{"compound": "Fr2CuBr5", "space_group": "P4/mmm", "method": "MS2", "calculated band gap [eV]": 0.00}
{"compound": "C5H6N2O5", "space_group": "P-1", "system": "biaxially strained by +1.2% in the (001) plane", "method": "r2SCAN+rVV10", "remark": "doubtful", "mean electron effective mass [electron masses]": 5.96}
{"compound": "Nb2MoTe6", "space_group": "C2/m", "system": "biaxially strained by +1% in the (100) plane", "method": "r2SCAN+D3(BJ)", "volume [Å³ per atom]": 27.0}
{"compound": "Fe2Pt3Mn2", "space_group": "C2/m", "method": "MACE-MPA-0 (machine-learned potential)", "remark": "not the ground state", "bulk modulus [GPa]": 166}
{"compound": "CaNiF5", "space_group": "Immm", "method": "r2SCAN", "formation energy [eV per atom]": -2.91}
{"compound": "W2FeB2", "space_group": "P4/mbm", "method": "PBEsol+DMFT", "largest lasting moment of a d shell in the paramagnet [μB]": 1.379, "largest instantaneous moment of a d shell [μB]": 2.067}
{"compound": "GeSi5", "space_group": "P2/c", "system": "biaxially strained by +1% in the (001) plane", "method": "MS2", "hole mass (harmonic mean over directions) [m_e]": 0.254, "energy relative to the unstrained cell [meV/atom]": 2.204, "mean in-plane stress, positive in tension [GPa]": 1.761}
{"compound": "zincblende beryllium telluride", "system": "applied [110]–[001] shear of +6.75%", "method": "r2SCANh", "calculated band gap [eV]": 2.42, "measured": "unstrained BeTe (zinc blende, F-43m): band gap = 2.8 eV (300 K, indirect, optical reflection)"}